CsIn3O5 (space group Pnma)
functional: DFT-r2SCAN
density: 6.56 g/cm³
energy above competing phases: -23 meV/atom
cohesive energy: 4.25 eV/atom

Ba12CaAu7 (space group R-3)
functional: DFT-r2SCAN
density: 5.45 g/cm³
energy above competing phases: 29 meV/atom
cohesive energy: 3.09 eV/atom
states at Fermi level: 0.78 per eV per atom

double perovskite Ba2MgWO6 (space group Fm-3m)
functional: DFT-PBEsol
density: 7.32 g/cm³
energy above competing phases: -59 meV/atom

Hf2Se3S3 (space group Pm)
functional: r2SCAN+D4
density: 6.31 g/cm³
energy above competing phases: 67 meV/atom

Co24OS32 (space group R-3m), no spin
functional: DFT-r2SCAN
density: 5.09 g/cm³
cohesive energy: 4.16 eV/atom
states at Fermi level: 0.658 per eV per atom

Sc3NiSn2 (space group Pnma)
functional: DFT-r2SCAN
density: 5.63 g/cm³
energy above competing phases: 41 meV/atom
cohesive energy: 4.54 eV/atom
states at Fermi level: 0.40 per eV per atom

double perovskite Sr2LuBiO6
functional: DFT-r2SCAN
density: 7.50 g/cm³
energy above competing phases: -55 meV/atom
cohesive energy: 5.40 eV/atom

CaTi16C8As7 (space group P-6m2)
functional: DFT-r2SCAN
density: 5.47 g/cm³
energy above competing phases: 149 meV/atom
cohesive energy: 5.84 eV/atom
states at Fermi level: 0.51 per eV per atom

CsAsSe3 (space group P21/c)
functional: r2SCAN+rVV10
density: 4.36 g/cm³
energy above competing phases: 41 meV/atom
cohesive energy: 2.96 eV/atom

L12 ScGa3 (space group Pm-3m)
functional: DFT (LDA)
density: 6.62 g/cm³
energy above competing phases: -79 meV/atom
states at Fermi level: 0.43 per eV per atom

GaSiTe (space group R-3m)
functional: r2SCAN+rVV10
density: 4.69 g/cm³
energy above competing phases: 25 meV/atom
cohesive energy: 3.70 eV/atom

4H-Ge
functional: DFT-r2SCAN
density: 5.27 g/cm³
energy above competing phases: 7 meV/atom
cohesive energy: 3.87 eV/atom
experiment: Ge (Fd-3m): cohesive energy 372 kJ/mol (0 K); Ge (cubic, Fd-3m): density 5.323 g/cm³ (298 K)

Y4CoTe (space group P21/m)
functional: r2SCAN+rVV10
density: 5.55 g/cm³
energy above competing phases: 51 meV/atom
cohesive energy: 4.68 eV/atom
states at Fermi level: 0.48 per eV per atom

Co8Al16B (space group R-3m), no spin
functional: DFT-r2SCAN
density: 4.75 g/cm³
cohesive energy: 4.33 eV/atom
states at Fermi level: 0.224 per eV per atom

K4CaBr6 (space group R-3c)
functional: r2SCAN+rVV10
density: 3.06 g/cm³
energy above competing phases: 8 meV/atom
cohesive energy: 3.42 eV/atom

TbHf4N6 (space group Cmcm)
functional: DFT-r2SCAN
density: 11.62 g/cm³
energy above competing phases: -60 meV/atom
states at Fermi level: 0.09 per eV per atom

V32C15N (space group C2), no spin
functional: DFT-r2SCAN
density: 5.87 g/cm³
cohesive energy: 6.19 eV/atom
states at Fermi level: 0.40 per eV per atom

Cu8MnAl15O32 (space group C2/m)
functional: r2SCANh
density: 4.71 g/cm³
energy above competing phases: 48 meV/atom

Sc2Te3 (space group P3m1)
functional: r2SCAN+rVV10
density: 4.68 g/cm³
energy above competing phases: 214 meV/atom
cohesive energy: 4.42 eV/atom
experiment: Sc2Te3 (hexagonal): density 5.29 g/cm³ (298 K); Sc2Te3 (phase not stated): cohesive energy 4.38 eV per atom (heats of formation)

TlBiO3 (space group R-3)
functional: DFT-r2SCAN
density: 7.94 g/cm³
energy above competing phases: 138 meV/atom
cohesive energy: 3.47 eV/atom

HfS (space group P4/nmm)
functional: DFT-r2SCAN
density: 9.97 g/cm³
energy above competing phases: 236 meV/atom
cohesive energy: 6.11 eV/atom
states at Fermi level: 0.30 per eV per atom

BaAg2GeS4 (space group I222), no spin
functional: DFT-r2SCAN
density: 4.80 g/cm³
cohesive energy: 3.85 eV/atom
experiment: BaAg2GeS4 (tetragonal, I-42m): density 4.898 g/cm³ (calculated from X-ray cell)

Ti2Rh5Sn (space group Pbam)
functional: DFT-r2SCAN
density: 10.24 g/cm³
energy above competing phases: -63 meV/atom
cohesive energy: 5.75 eV/atom
states at Fermi level: 0.38 per eV per atom

Ag3SF (space group R3)
functional: DFT-r2SCAN
density: 6.45 g/cm³
energy above competing phases: 27 meV/atom
cohesive energy: 3.02 eV/atom

KHo2CuSe4 (space group Cmcm)
functional: r2SCAN+rVV10
density: 6.25 g/cm³
energy above competing phases: -14 meV/atom

Ag16Hg7RuSi8O32 (space group P1)
functional: r2SCANh
density: 7.29 g/cm³
energy above competing phases: 95 meV/atom

Ta2Ge (space group Pnma)
functional: DFT (LDA)
density: 14.81 g/cm³
energy above competing phases: 10 meV/atom
states at Fermi level: 0.37 per eV per atom

Ca2CuZn2P3 (space group P63/mmc)
functional: DFT-r2SCAN
density: 4.07 g/cm³
energy above competing phases: -1 meV/atom
cohesive energy: 3.55 eV/atom

Li2BaGa3 (space group Cmcm)
functional: DFT-r2SCAN
density: 4.73 g/cm³
energy above competing phases: 43 meV/atom
cohesive energy: 2.69 eV/atom
states at Fermi level: 0.37 per eV per atom

Cd3ZnSe4 (space group I-42m)
functional: r2SCAN+rVV10
density: 5.57 g/cm³
energy above competing phases: 5 meV/atom
cohesive energy: 2.81 eV/atom

MgTe (space group Fm-3m)
functional: r2SCAN+rVV10
density: 4.85 g/cm³
cohesive energy: 3.15 eV/atom
experiment: MgTe (phase not stated): cohesive energy 132 kcal/mol (four-coordinate structure); MgTe (wurtzite, P63mc): density 3.85 g/cm³

Ti4O (space group Pmmm)
functional: DFT-r2SCAN
density: 4.88 g/cm³
energy above competing phases: 16 meV/atom
cohesive energy: 5.52 eV/atom
states at Fermi level: 0.66 per eV per atom